Calculated properties

1. Si(100)-(2×1):H,OH with one of each on every dimer and all OH along the same edge of the row, surface Si atom (bonded to H and 2 Si, and to C of the adsorbate; 1.4 Å below the adsorbate-free surface's top heavy atom) beside reacted butanal (inserted into a surface Si-Si bond), adsorbed at a surface density of 0.85 × 10¹⁴ per cm²: HSE06 ΔSCF on r²SCAN+rVV10 geometries (remark: other products may be lower) Si 2p3/2 binding energy (referenced to the vacuum level of the adsorbate-free surface, calibrated to one measured line) 104.01 eV, Si 2p3/2 binding energy shift relative to the substrate peak 0.33 eV
2. α-cristobalite SiO2(101) with 4.9 Si-H per nm², surface Si atom (bonded to 3 O, and to O of the adsorbate; 0.5 Å below the adsorbate-free surface's top heavy atom) beside reacted atomic O (turned into OH (with H from the slab, on Si)), adsorbed at a surface density of 0.61 × 10¹⁴ per cm²: HSE06 ΔSCF on r²SCAN+rVV10 geometries (remark: its lab check passed, but had no case like this; other products may be lower) Si 2p3/2 binding energy (referenced to the vacuum level of the adsorbate-free surface, calibrated to one measured line) 108.42 eV, Si 2p3/2 binding energy shift relative to the substrate peak 0.06 eV